Calculated properties

Compound; System; Functional; Remark; Initial-state ΔBE(O 1s) vs. the O mean in the defect-free film [eV]; Initial-state chemical shift of the O 1s XPS binding energy from the same atom's defect-free value [eV]
a-In-Ga-O (cation ratio In:Ga = 2:1); "O atom (bonded to 2 In and 1 Ga; 3.65 Å from the defect) at an O vacancy (charge 0; the missing O was bonded to 2 In and 1 Ga; nearest metals In at 1.9 Å, In at 2.1 Å, Ga at 2.2 Å, In at 3.6 Å and In at 3.6 Å)"; DFT-r2SCAN; "not checked against measurements; a learned potential made the glass; it may ionize in a larger cell; with the core hole its sign may differ"; -0.18; -0.08
a-In-Ga-O (cation ratio In:Ga = 1:5); "O atom (bonded to 1 In and 2 Ga; 3.67 Å from the defect) at interstitial H (charge -1; as a hydroxyl; nearest metals Ga at 2.3 Å, Ga at 2.7 Å, Ga at 2.7 Å, Ga at 2.7 Å and In at 2.8 Å)"; DFT-r2SCAN; "not checked against measurements; a learned potential made the glass; metals trap two of the electrons, and in HSE06 such forms are almost never as stable as charge +1; includes a lasting rearrangement of the glass; without the cell's charged background, about 0.2 eV higher per unit of positive charge; with the core hole its sign may differ"; -0.56; 0.08
a-In-Ga-O (cation ratio In:Ga = 1:1); "O atom (bonded to 3 In and 1 Ga; 3.37 Å from the defect) at interstitial H (charge +1; as a hydroxyl; nearest metals In at 2.5 Å, Ga at 2.7 Å, In at 2.7 Å, In at 2.8 Å and Ga at 2.9 Å)"; DFT-r2SCAN; "not checked against measurements; a learned potential made the glass; without the cell's charged background, about 0.2 eV higher per unit of positive charge; with the core hole its sign may differ"; -0.07; 0.05
amorphous oxide with a metal composition of In:Ga:Zn = 1:1:4; "O atom (bonded to 1 Ga and 3 Zn; 3.86 Å from the defect) at an O vacancy holding two H (charge +2; as one H on metal and a hydroxyl; the missing O was bonded to 1 In, 1 Ga and 2 Zn; nearest metals Ga at 1.9 Å, Zn at 2.0 Å, In at 2.6 Å, Ga at 3.3 Å and Zn at 3.5 Å)"; DFT-r2SCAN; "not checked against measurements; a learned potential made the glass; the structure isn't a minimum in HSE06; without the cell's charged background, about 0.2 eV higher per unit of positive charge; with the core hole its sign may differ"; 0.36; -0.03
amorphous In-Zn oxide (In:Zn = 5:1); "O atom (bonded to 3 In; to 4 In without the defect; 3.71 Å from the defect) at an O vacancy (charge +2; the missing O was bonded to 4 In; nearest metals In at 2.2 Å, In at 2.2 Å, In at 2.4 Å, In at 2.4 Å and In at 3.0 Å)"; DFT-r2SCAN; "not checked against measurements; a learned potential made the glass; without the cell's charged background, about 0.2 eV higher per unit of positive charge; with the core hole its sign may differ"; 0.11; 0.00
amorphous In₂O₃; "O atom (bonded to 4 In; 2.66 Å from the defect) at interstitial H (charge +1; as a hydroxyl; nearest metals In at 2.5 Å, In at 2.6 Å, In at 2.7 Å, In at 2.8 Å and In at 2.9 Å)"; DFT-r2SCAN; "not checked against measurements; a learned potential made the glass; without the cell's charged background, about 0.2 eV higher per unit of positive charge; with the core hole its sign may differ"; 0.25; 0.07
a-Ga-Zn-O (cation ratio Ga:Zn = 1:2); "O atom (bonded to 1 Ga and 3 Zn; to 3 Zn without the defect; 3.99 Å from the defect) at an O vacancy with one H 3.9 Å away (charge -1; as H on metal; the missing O was bonded to 1 Ga and 3 Zn; the metals nearest to the vacant site are Zn at 1.5 Å, Zn at 1.6 Å, Zn at 1.8 Å, Zn at 2.0 Å and Zn at 3.3 Å)"; DFT-r2SCAN; "not checked against measurements; a learned potential made the glass; metals trap two of the electrons, and in HSE06 such forms are almost never as stable as charge +1; without the cell's charged background, about 0.2 eV higher per unit of positive charge; with the core hole its sign may differ"; -0.19; 0.46
a-In-Ga-O (cation ratio In:Ga = 1:2); "O atom (bonded to 3 Ga; 2.91 Å from the defect) at an O vacancy (charge 0; the missing O was bonded to 3 Ga; nearest metals Ga at 1.6 Å, Ga at 1.7 Å, Ga at 2.3 Å, Ga at 2.9 Å and Ga at 3.1 Å)"; DFT-r2SCAN; "not checked against measurements; a learned potential made the glass; with the core hole its sign may differ"; 0.38; 0.18
amorphous oxide with a metal composition of In:Ga:Zn = 3:2:1; "O atom (bonded to 3 In and 1 Zn; 2.37 Å from the defect) at an O vacancy holding one H (charge -1; as H on metal; the missing O was bonded to 2 In, 1 Ga and 1 Zn; nearest metals Zn at 1.8 Å, Ga at 2.0 Å, In at 2.2 Å, In at 2.6 Å and In at 3.3 Å)"; DFT-r2SCAN; "not checked against measurements; a learned potential made the glass; it may ionize in a larger cell; metals trap two of the electrons, and in HSE06 such forms are almost never as stable as charge +1; includes a lasting rearrangement of the glass; without the cell's charged background, about 0.2 eV higher per unit of positive charge; with the core hole its sign may differ"; 0.30; -0.11
amorphous In-Ga-Zn oxide (In:Ga:Zn = 1:1:2); "O atom (bonded to 2 In and 2 Zn; 2.05 Å from the defect) at an O vacancy (charge +2; the missing O was bonded to 4 Zn; nearest metals Zn at 1.9 Å, Zn at 2.2 Å, Zn at 2.4 Å, Zn at 2.7 Å and Zn at 2.9 Å)"; DFT-r2SCAN; "not checked against measurements; a learned potential made the glass; without the cell's charged background, about 0.2 eV higher per unit of positive charge; with the core hole its sign may differ"; -0.13; 0.17
amorphous Ga-Zn oxide (Ga:Zn = 5:1); "O atom (bonded to 2 Ga and 1 Zn; 3.22 Å from the defect) at interstitial H (charge -1; as a hydroxyl; nearest metals Ga at 2.5 Å, Ga at 2.8 Å, Ga at 2.8 Å, Ga at 2.8 Å and Zn at 3.2 Å)"; DFT-r2SCAN; "not checked against measurements; a learned potential made the glass; metals trap two of the electrons; without the cell's charged background, about 0.2 eV higher per unit of positive charge; with the core hole its sign may differ"; -0.24; -0.19
a-In-Zn-O (cation ratio In:Zn = 2:1); "O atom (bonded to 3 In; 3.15 Å from the defect) at an O vacancy holding one H (charge -1; as H on metal; the missing O was bonded to 3 In; nearest metals In at 1.7 Å, In at 1.9 Å, In at 2.2 Å, In at 3.3 Å and In at 3.7 Å)"; DFT-r2SCAN; "not checked against measurements; a learned potential made the glass; it may ionize in a larger cell; metals trap two of the electrons, and in HSE06 such forms are almost never as stable as charge +1; without the cell's charged background, about 0.2 eV higher per unit of positive charge; with the core hole its sign may differ"; -0.35; -0.19
amorphous oxide with a metal composition of In:Ga:Zn = 1:3:6; "O atom (bonded to 1 Ga and 2 Zn; to 1 Ga and 3 Zn without the defect; 1.77 Å from the defect) at interstitial H (charge +1; as a hydroxyl; nearest metals Zn at 2.3 Å, Zn at 2.4 Å, Zn at 2.5 Å, Zn at 2.6 Å and In at 2.8 Å)"; DFT-r2SCAN; "not checked against measurements; a learned potential made the glass; includes a lasting rearrangement of the glass; without the cell's charged background, about 0.2 eV higher per unit of positive charge; with the core hole its sign may differ"; -0.50; -0.22
amorphous In-Ga-Zn oxide (In:Ga:Zn = 1:3:2); "O atom (bonded to 1 In and 2 Ga; 2.84 Å from the defect) at an O vacancy (charge 0; the missing O was bonded to 1 In and 2 Ga; nearest metals Ga at 1.6 Å, Ga at 1.8 Å, In at 2.5 Å, Ga at 3.0 Å and Zn at 3.2 Å)"; DFT-r2SCAN; "not checked against measurements; a learned potential made the glass; with the core hole its sign may differ"; -0.26; 0.03
amorphous oxide with a metal composition of In:Ga:Zn = 2:3:1; "O atom (neighbours Ga at 1.86 Å (which has 4 O), Ga at 1.91 Å (4 O), In at 2.10 Å (5 O); 1.48 Å from the defect) at an O vacancy (charge +2; the missing O was bonded to 1 In and 2 Ga; nearest metals Ga at 1.9 Å, In at 2.0 Å, Ga at 2.2 Å, In at 2.9 Å and Ga at 3.6 Å)"; DFT-r2SCAN; "not checked against measurements; a learned potential made the glass; includes a lasting rearrangement of the glass; without the cell's charged background, about 0.2 eV higher per unit of positive charge; with the core hole its sign may differ"; 0.81; 0.96
a-Ga-Zn-O (cation ratio Ga:Zn = 1:1); "O atom (bonded to 1 Ga and 3 Zn; 2.90 Å from the defect) at interstitial H (charge -1; as a hydroxyl; nearest metals Ga at 2.4 Å, Zn at 2.5 Å, Zn at 2.5 Å, Ga at 2.8 Å and Ga at 3.0 Å)"; DFT-r2SCAN; "not checked against measurements; a learned potential made the glass; metals trap two of the electrons; without the cell's charged background, about 0.2 eV higher per unit of positive charge; with the core hole its sign may differ"; 0.26; 0.18